First-principles data

ordered InP0.4As0.6 in Cm, neutral indium monovacancy (site 5 of 5), calculated in a cell of 30 atoms / PBE0-1/3 / maximum local spin moment 0.317 μB
CuAl2-type Ta2Ni in I4/mcm, Fe substituting for Ni, 1 in 8 / DFT-PBEsol / substitution energy 0.2 eV
CsAlH2(100) surface in Cmcm, d_slab = 8.9 Å / DFT-PBEsol / calculated minimum direct energy gap 0.163 eV
MnCoCdSi(110) surface in P4mm, d_slab = 7.8 Å / DFT-PBEsol / vacuum work function 4.5 eV
Ba2Ag6As5(101) surface in I4/mmm, d_slab = 8.9 Å / DFT-PBEsol / surface energy σ 0.7 J/m²
Cu2Zn3(100) surface in Fdd2, d_slab = 6.5 Å / DFT-PBEsol (remark: doubtful: the cells may differ in a second way, such as a distortion that only some of them made, so their differences needn't come from the stated change) / vacuum work function 4.8 eV
Ni4Au3In2 in C2/m / DFT-r2SCAN / mean bond length at the Ni site for 12-fold coordination 2.768 Å
Mg3La, slab cut parallel to the (0001) plane, thickness of about 8 Å, with substitution of the outermost La by Ca / DFT-PBEsol (remark: doubtful) / near-Fermi-level density of states (DOS, window half-width ≈ 0.2 eV) 0.920 states/eV per atom
Sc3O(10-10) surface in R-3c, d_slab = 4.8 Å / DFT-PBEsol / near-Fermi-level density of states (DOS, window half-width ≈ 0.2 eV) 1.379 states/eV per atom
KNaS in P4/nmm, neutral potassium-on-sodium antisite defect, calculated in a cell of 24 atoms / revTPSS / calculated max. energy gap near EF 2.821 eV / calculated energy separation between the highest filled and lowest empty states 2.821 eV
Rh2CoSn in I4/mmm, (100) surface, 6.0 Å film / MS1 / calculated band-gap energy 0.0 eV
Ti4Ir2Co in R-3m / DFT-HSE06 / magnetic moment per atom 0.2 μ_B/atom
Sc3Cu in Immm / PET-OMAD-S (machine-learned potential) / mean atomic volume 20 Å³/atom
Fe3In(10-10) surface in P63/mmc, d_slab = 9.3 Å / SOGGA / vacuum work function 4.4 eV
SrRuIr2Ga4 in R-3m, Cu substituting for Ru, 1 in 4 / DFT-HSE06 (remark: doubtful: it includes the strain energy of another functional's geometry) / substitution energy 0.6 eV
ordered Cd0.4Zn0.6Se in R3m / PET-MAD-S 1.6 (machine-learned potential) / mean atomic volume 25 Å³/atom